First-principles data

At the rMS-RPBEl level, W2GaC (space group R3m) shows a near-Fermi-level density of states (DOS, window half-width ≈ 0.2 eV) of 0.625 states/eV per atom and a mean Fermi speed of 4.468 10⁵ m/s.

At the HISS level, NbAlW10 (space group P-1) shows a volume of 15.8 Å^3/atom.